DFT results

GGA-PBEsol run on hexagonal Sr2Zn3Al (space group #187), biaxially strained by -2% in the (11-20) plane finished: mean atomic volume = 24 Å^3/atom
MACE-MPA-0 (machine-learned potential) run on cubic NaMoIn2F6 (space group #225) finished: mean atomic volume = 18 Å^3/atom
GGA-PBEsol run on AgSmS2 (space group R-3m) finished: mean atomic volume = 21 Å^3/atom
BEEF-vdW run on tetragonal RuPt3 (space group #129), at 5 gigapascals finished: mean atomic volume = 15 Å^3/atom